DFT results

Within RPBE at r2SCAN's lattice, a nitrogen vacancy next to nitrogen-site carbon in 2H-aluminum nitride (Cs geometry, charge q = +3) is found to have a mean C–Al distance (defect C to 2 Al neighbours) of 1.908 Å.